First-principles data

Within PBE+D3, rhombohedral AlGaO₃ (space group R3c) ((112̄0) in-plane biaxial strain of -1%) is found to have a cell volume per atom of 9.2 A^3/atom.

Within DFT-PBE, orthorhombic HfWSbP (space group Imm2) ((001) in-plane biaxial strain of +1.2%) is found to have a cell volume per atom of 19.1 A^3/atom.

Within DFT (r2SCAN), half-Heusler ScNiBi (space group F4̄3m) is found to have a cell volume per atom of 20.1 A^3/atom.

half-Heusler ScAuSn (space group F-43m) was studied in GW (G0W0@PBE), where its calculated Eg^dir equals 1.643 eV.

Within MACE-MPA-0+D3(BJ) (machine-learned potential), Zn2Ta2O7 (space group Fd-3m) (remark: without LO-TO splitting) is found to have a highest phonon wavenumber at q = 0 (without LO–TO splitting) of 952 cm⁻¹.

tetragonal SnHfO₄ (space group P4̄2₁m) (ε_[110] = +1.5%, uniaxial) was studied in HSE06@PBE, where its calculated Eg^dir equals 4.340 eV.

monoclinic Ga₂Al₂N₃Sb (space group Pm) ((001) in-plane biaxial strain of -1.5%) was studied in DFT (r2SCAN), where its a equals 4.459 Å, its cell length b equals 3.143 Å, its c-axis lattice parameter equals 8.314 Å, its density ρ equals 5.093 g/cm³, its average distance from each atom to its closest neighbor equals 1.991 Å and its minimum distance from N to its nearest neighbors equals 1.806 Å.

orthorhombic CdHg₃STe₃ (space group Pmm2) (ε_[100] = +1.5%, uniaxial) was studied in DFT-PBE (remark: without LO-TO splitting), where its highest phonon wavenumber at q = 0 (without LO–TO splitting) equals 214 cm⁻¹.